Compound & System & Method & Remark & Transition level above valence band of In0.5Ga0.5As (+2/+1) [eV] \\
\hline
As_Ga close to the Al$_2$O$_3$–In$_{0.5}$Ga$_{0.5}$As(001) interface, In$_{0.5}$Ga$_{0.5}$As As-terminated & at a depth of 5.5 Å in In$_{0.5}$Ga$_{0.5}$As, measured from interface 1 between its upper As-terminated (001) face and Al$_2$O$_3$ & TASK & one site in one model; one charge is only metastable; the same calculation in HSE06 missed its lab check & -0.03 \\